First-principles data

Compound  Case  Functional  Shortest centre–ligand Te–O bond distance [Å]  Maximum centre-to-ligand Te–O distance [Å]  Te(center)–Cl(ligand) distance [Å]  ∠Cl–Te–Cl [°]  Minimum bond angle θ(Cl–Te–O) [°]  Largest chlorine–tellurium–oxygen bond angle [°]
gaseous TeO2Cl2⁺  doublet, cation of: dichlorodioxotellurium  ωB97X-D3(BJ)  1.747  1.908  2.217  104  103  118